Computed values

[r2SCAN+rVV10] monoclinic Ag5Cd3 (C2/m): net moment = 0.00 μB/atom
[r2SCAN] (110)-oriented cubic Rh3Ge7 surface (Im-3m): surface energy = 1.00 J/m2
[r2SCAN] monoclinic V5Ru6Ge (P2/m): volume = 13.4 Å³/atom
[r2SCAN+rVV10] SrBe(AsO4)F (Cc): volume = 12.2 Å³/atom
[r2SCAN] (110)-oriented cubic V2WCr surface (Fm-3m), slab: large: adsorption energy of H by r2SCAN = -1.01 eV, adsorption energy of S by r2SCAN = -3.26 eV, adsorption energy of H less that of S by r2SCAN = 2.25 eV
[r2SCAN] low-temperature Ag7PS6 argyrodite: density-of-states mass of the electrons = 0.23 mₑ, density-of-states mass of the holes = 9.43 mₑ, electrons' least distance to the next band, among the states near their edge = 0.56 eV, electron mass in the lightest direction = 0.24 mₑ, electron mass in the heaviest direction = 0.24 mₑ, distance from the electrons' edge to the other spin's = 0.00 eV
[r2SCAN+rVV10] orthorhombic Co2NbTe2 (Pnma): energy of formation = -0.25 eV/atom
[r2SCAN+rVV10] (101)-oriented tetragonal Ag2InGaTe4 surface (I-4): semilocal electron affinity = 4.49 eV, semilocal ionisation energy = 5.18 eV